* (100)-oriented scandium(III) telluride surface (space group Fddd), 6.1 Å thick: HSEsol calculated smallest direct gap 0.975 eV
* LaPd6In (space group P4/mmm), neutral Pd vacancy (VPd) (next to 4 La and 8 Pd), 32-site supercell: DFT-r2SCAN mean outward shift of the defect site's first shell of neighbours -0.015 Å, largest shift of a host atom 0.084 Å
* Ba2Mn2CoNiP4 (space group C222): DFT-HSE06 density of states within about 0.4 eV of the Fermi level 0.267 states/eV per atom, highest zone-centre vibration of the computed cell 422.7 cm⁻¹, energy of mixing from BaMnCoP2 and BaMnNiP2 in the I-4m2 structure -9.597 meV/atom
* Sc5SeS4 (space group R-3m), Br substituting for Se, 1 in 4: HSEsol density of states within about 0.4 eV of the Fermi level 0.426 states/eV per atom
* PbSe2 (space group I4/mcm), (100) surface, 9.6 Å film: r²SCAN+rVV10 surface energy 0.5 J/m²
* (10-10)-oriented CdSnCl6 surface (space group R-3), 9.0 Å thick: HSE12 ionization potential 8.7 eV
* (100)-oriented Y2GaSi2 surface (space group Immm), 8.0 Å thick: DFT-PBEsol work function 3.6 eV
* BiInO3 (space group R3c), Ge substituting for Bi, 1 in 8: SOGGA (remark: doubtful: it includes the strain energy of another functional's geometry) substitution energy 1.1 eV
* selenium dioxide (space group Pmc21), Se-site P (PSe) (site 2 of 2), substitution level 1/8: rVV10 (remark: doubtful: the cell isn't fully relaxed) calculated widest gap near the Fermi level 1.258 eV, calculated gap between filled and empty levels 1.258 eV
* ordered HgS0.4Te0.6 (space group F222), Te-site Bi (BiTe) (site 1 of 2), substitution level 1/9: DFT (LDA) calculated gap between filled and empty levels 0.000 eV
* TaSiC2 (space group R3m): LAK (remark: doubtful: the average over energy may be far from the value at the Fermi level itself, and can even change the other way) density of states within about 0.4 eV of the Fermi level 0.303 states/eV per atom
* Nb4Co2Ag (space group Cmmm): PET-OMat-S (machine-learned potential) shear modulus (Hill average) 77.13 GPa, Young's modulus (Hill average) 201.6 GPa, highest zone-centre vibration of the computed cell 350.8 cm⁻¹, energy of mixing from Nb4Co3 and Nb4Ag3 in the P6/mmm structure 49.66 meV/atom, Poisson's ratio (Hill average) 0.306, longitudinal speed of sound in a polycrystal 5.548 km/s
* MgHf12Al3 (space group P4/mmm), neutral Hf vacancy (VHf) (site 2 of 5), 32-atom supercell, referenced to the pure elements: PET-MAD-S 1.6 (machine-learned potential) formation energy 2.2 eV
* (11-20)-oriented zirconium carbosulfide MAX phase surface, 8.5 Å thick: DFT-r2SCAN work function 3.1 eV
* MgSc2Ir (space group P4/mmm): DFT-HSE06 (remark: doubtful) mean Fermi velocity 5.392 10⁵ m/s
* (110)-oriented ordered SrMg0.5Zn0.5 surface (space group P4/mmm), 11.0 Å thick: DFT (LDA) work function 2.8 eV
* CsZnI3 (space group C2/m): DFT-r2SCAN volume 45 Å³ per atom
* (100)-oriented HgTl4S2 surface (space group P-1), 3.9 Å thick: HISS+SOC ionization potential 5.0 eV
* (010)-oriented InGaAsSb surface (space group Cm), 4.3 Å thick: sX-LDA ionization potential 5.5 eV
* (110)-oriented WRu2Zn surface (space group P4/mmm), 6.5 Å thick: HISS work function 5.0 eV
* In2Au2Sn (space group P-3m1), Au-site Cu (CuAu), substitution level 1/12: DFT-HSE06 (remark: doubtful: it includes the strain energy of another functional's geometry) substitution energy 0.6 eV
* HfPtGe (space group P-62m): r²SCAN-L density of states within about 0.4 eV of the Fermi level 0.384 states/eV per atom
* In5Al3As2Sb6 (space group Pm), Sb-site Se (SeSb) (site 1 of 6), substitution level 1/12: DFT-PBEsol calculated gap between filled and empty levels 0.000 eV
* Mg2Pd5PtB (space group I4mm): sX-LDA density of states within about 0.4 eV of the Fermi level 0.161 states/eV per atom